crystal & case & theory & remark & result \\
\hline
unsupported 8-cation-layer (110) slab cleaved from ferroelectric o-ZrO$_{2}$ (Pca21) & c is the polar axis, 3 O exchanged for 2 N, 1× per 37 Å² on each surface & HSE06 on r2SCAN+rVV10 geometries & not checked against measurements; the k-mesh can miss a band edge & ionisation energy (mean of both faces) 5.78 eV; electron affinity (mean of both faces) 1.54 eV; calculated band gap (counting any surface states) 4.24 eV \\
freestanding (100)-oriented tetragonal HfO$_{2}$ (P42/nmc) thin film with a thickness of 8 cation layers & hkl in the 3.6 × 3.6 × 5.2 Å cell setting, O → 2 F substitution at a coverage of 3 per 37 Å² on each surface & one-shot HSE06 on r2SCAN+rVV10 orbitals and geometries & this method missed its lab check; it may have no barrier to the lower form; only metastable; the k-mesh can miss a band edge & ionisation energy (from the bulk band edge, face with the higher vacuum level) 10.88 eV; ionisation energy (from the bulk band edge, face with the lower vacuum level) 10.71 eV \\